Calculations on a Rh-on-La substitution in rhombohedral LaAlO3 (space group R-3c) with r2SCAN meta-GGA (remark: this charge state isn't settled) yield a nearest-neighbour distance d_NN of Rh (neighbour: O), charge +3 of 1.77 Å and a displacement of Rh from the lattice site in charge state +3 of 0.84 Å.